First-principles data

Formula, Case, Theory, Remark, Result
"gallium zinc oxide (amorphous, 5 Ga per 1 Zn)", "Ga atom (bonded to 4 O; 3.92 Å from the defect) at interstitial H (charge -1; as a hydroxyl; nearest metals Ga at 2.2 Å, Zn at 2.5 Å, Ga at 2.5 Å, Ga at 2.7 Å and Ga at 3.1 Å)", HSE06 on r2SCAN geometries, such values missed their lab check; a learned potential made the glass; metals trap two of the electrons; includes a lasting rearrangement of the glass, C_Q(⁷¹Ga) -17.4 MHz
amorphous In-Ga oxide (In:Ga = 1:5), "Ga atom (bonded to 4 O; 3.87 Å from the defect) (the lower in coupling of 2 such) at an O vacancy (charge +2; the missing O was bonded to 3 Ga; nearest metals Ga at 1.8 Å, Ga at 1.9 Å, Ga at 3.3 Å, Ga at 3.5 Å and Ga at 3.6 Å)", r²SCAN, such values missed their lab check; a learned potential made the glass; includes a lasting rearrangement of the glass, C_Q(⁷¹Ga) -24.0 MHz; asymmetry ηQ of the quadrupole coupling tensor 0.47
"gallium zinc oxide (amorphous, 2 Ga per 1 Zn)", "Ga atom (bonded to 4 O and 1 H; to 4 O without the defect; 1.94 Å from the defect) at an O vacancy with two H 3.4 and 5.8 Å away (charge +2; as one H on metal and a hydroxyl; the missing O was bonded to 2 Ga and 1 Zn; the metals nearest to the vacant site are Ga at 1.7 Å, Ga at 2.0 Å, Zn at 2.2 Å, Ga at 3.3 Å and Zn at 3.4 Å)", HSE06 on r2SCAN geometries, "such values missed their lab check; a learned potential made the glass; includes a lasting rearrangement of the glass; the sign means little, as η is near 1", C_Q(⁷¹Ga) 14.7 MHz
glassy Ga2O3, "Ga atom (bonded to 5 O; 3.25 Å from the defect) at interstitial H (charge -1; as H on metal; nearest metals Ga at 1.6 Å, Ga at 2.5 Å, Ga at 3.0 Å, Ga at 3.2 Å and Ga at 3.3 Å)", r²SCAN, such values missed their lab check; a learned potential made the glass; usually not the lowest form at this charge; includes a lasting rearrangement of the glass, C_Q(⁷¹Ga) 14.5 MHz; asymmetry ηQ of the quadrupole coupling tensor 0.67
amorphous In-Ga-Zn oxide (In:Ga:Zn = 1:4:1), "Ga atom (bonded to 5 O; 2.55 Å from the defect) at interstitial H (charge +1; as a hydroxyl; nearest metals Ga at 2.3 Å, Zn at 2.3 Å, Ga at 2.4 Å, Ga at 2.5 Å and In at 2.8 Å)", HSE06 on r2SCAN geometries, such values missed their lab check; a learned potential made the glass, C_Q(⁷¹Ga) 12.4 MHz